{"compound": "Ba2Sr3In2", "space_group": "C2/m", "method": "r2SCAN", "ΔEf [eV per atom]": -0.3}
{"compound": "tetragonal UNSe", "space_group": "P4/nmm", "method": "r2SCAN", "ΔEf [eV per atom]": -1.6}